Formula, Symmetry, Case, Functional, Remark, Result
monoclinic Ta2W3Mo2, C2/m, "Sc_Ta, 25% Sc doping", r2SCAN-L, -, density of states within about 0.4 eV of the Fermi energy 0.559 states/eV per atom
orthorhombic Mn2ZrCSi, Cmcm, "N_C, site fraction 1/6", PBEsol, -, density of states within about 0.4 eV of the Fermi energy 0.695 states/eV per atom; spin polarization P close to the Fermi level -5.90 %; net μ_spin per cell 11.03 μB; largest local magnetic moment (spin contribution) 0.862 μB
orthorhombic Pd3Bi, Pmma, -, HISS, -, density of states within about 0.4 eV of the Fermi energy 0.339 states/eV per atom
trigonal Ta2CrC3, P-3m1, -, PBEsol, -, density of states within about 0.4 eV of the Fermi energy 0.479 states/eV per atom; spin polarization P close to the Fermi level 25.97 %; largest local magnetic moment (spin contribution) 1.580 μB
hexagonal ZrMo3S8, P-6m2, -, HSE06+D3(BJ), -, density of states within about 0.4 eV of the Fermi energy 0.106 states/eV per atom
tetragonal PaRu2In, I4/mmm, "Sn_In, doped with 12.5% tin and biaxially strained by -0.8% in the (001) plane", PBEsol, "doubtful: the average over energy may be far from the value at the Fermi level itself, and can even change the other way", density of states within about 0.4 eV of the Fermi energy 1.083 states/eV per atom
monoclinic Mg3Au2Ag2, C2/m, -, r2SCAN, -, density of states within about 0.4 eV of the Fermi energy 0.258 states/eV per atom
orthorhombic Sc7Ga3N2, Cmmm, "neutral V_Ga (next to 2 Ga and 10 Sc), 24-site supercell", r2SCAN+SOC, -, density of states within about 0.4 eV of the Fermi energy 0.567 states/eV per atom
tetragonal Ir3Cu, P4/mmm, -, LAK, -, density of states within about 0.4 eV of the Fermi energy 0.807 states/eV per atom
cubic Co7Al, Fm-3m, "neutral B_i, 32-site supercell", r2SCAN, -, density of states within about 0.4 eV of the Fermi energy 0.764 states/eV per atom; spin polarization P close to the Fermi level -62.11 %; largest local magnetic moment (spin contribution) 1.930 μB
Y2PdGa, P4/mmm, "Ge substituting for Ga, 1 in 8", r2SCAN, -, density of states within about 0.4 eV of the Fermi energy 0.528 states/eV per atom
tetragonal YTi2Co3, P4/mmm, "Hf_Ti, site fraction 1/8", HSE06, -, density of states within about 0.4 eV of the Fermi energy 0.343 states/eV per atom; spin polarization P close to the Fermi level 47.77 %; net μ_spin per cell 8.669 μB; largest local magnetic moment (spin contribution) 1.753 μB
tetragonal Ca5Ge3, I4/mcm, "neutral He_i, 32-site supercell", HSE12s, "doubtful: the average over energy may be far from the value at the Fermi level itself, and can even change the other way", density of states within about 0.4 eV of the Fermi energy 0.367 states/eV per atom
tetragonal BaIrGe3, I4mm, "Pb_Ge (4-fold site), site fraction 1/15", SG4, -, density of states within about 0.4 eV of the Fermi energy 0.395 states/eV per atom
tetragonal MgLa3Al2, P4/mmm, "Ga_Al, site fraction 1/8", LDA, -, density of states within about 0.4 eV of the Fermi energy 0.826 states/eV per atom
orthorhombic TiCuB, Cmcm, -, r2SCAN, -, density of states within about 0.4 eV of the Fermi energy 0.301 states/eV per atom
LiRuBi2O6, P21/c, "Sn substituting for Bi, 1 in 8", PBEsol, "not the ground state; doubtful: the moment doesn't fit the electron count, so bands are partly filled on this k-mesh", density of states within about 0.4 eV of the Fermi energy 0.333 states/eV per atom; spin polarization P close to the Fermi level -18.67 %; net μ_spin per cell 9.884 μB; largest local magnetic moment (spin contribution) 1.373 μB
monoclinic CrAl5, C2/c, -, r2SCAN, -, density of states within about 0.4 eV of the Fermi energy 0.350 states/eV per atom
hexagonal Ti2Pd2InGa, P-6m2, "Mg_Ti, site fraction 1/12", MS1, -, density of states within about 0.4 eV of the Fermi energy 0.612 states/eV per atom
trigonal CaMgCu2P2, P-3m1, -, LDA, -, density of states within about 0.4 eV of the Fermi energy 0.113 states/eV per atom
Nb3NiS6, P6322, -, BEEF-vdW, -, density of states within about 0.4 eV of the Fermi energy 0.522 states/eV per atom; spin polarization P close to the Fermi level 1.82 %; largest local magnetic moment (spin contribution) 0.879 μB
Mg2TiGa, P4/mmm, "Sc substituting for Ti, 1 in 8", HSE06, -, density of states within about 0.4 eV of the Fermi energy 0.418 states/eV per atom
tetragonal BaMg2InGa, I4mm, "neutral C_i, 25-site supercell", PBEsol, -, density of states within about 0.4 eV of the Fermi energy 0.492 states/eV per atom
triclinic Nb2W2S7Se, P1, "neutral Se_W (next to 5 S and 1 Se), 24-site supercell", LDA, -, density of states within about 0.4 eV of the Fermi energy 0.367 states/eV per atom
trigonal NaBa3Ta2O9, P-3m1, -, v2-sregTM, -, density of states within about 0.4 eV of the Fermi energy 0.642 states/eV per atom
Ca2Zn3Al, P63/mmc, -, r2SCAN, -, density of states within about 0.4 eV of the Fermi energy 0.353 states/eV per atom
L12 TaRh3, -, "W_Rh, site fraction 1/24", BLYP, -, density of states within about 0.4 eV of the Fermi energy 0.633 states/eV per atom
La5Ru2Ga, Fmmm, "Lu substituting for La (site 1 of 3), 1 in 20", PBEsol, -, density of states within about 0.4 eV of the Fermi energy 0.894 states/eV per atom
monoclinic MnBiS2, C2/m, -, r2SCAN, -, density of states within about 0.4 eV of the Fermi energy 0.452 states/eV per atom; spin polarization P close to the Fermi level 68.65 %; largest local magnetic moment (spin contribution) 3.912 μB
tetragonal CaMg5Sc4, P4/mmm, -, LDA, -, density of states within about 0.4 eV of the Fermi energy 1.101 states/eV per atom
rock-salt ScN, -, "Cd_Sc, site fraction 1/27", PBEsol, -, density of states within about 0.4 eV of the Fermi energy 0.133 states/eV per atom
Y3Zn2Al3, Cmcm, "neutral Y interstitial, 48-atom cell", r2SCAN+SOC, -, density of states within about 0.4 eV of the Fermi energy 0.598 states/eV per atom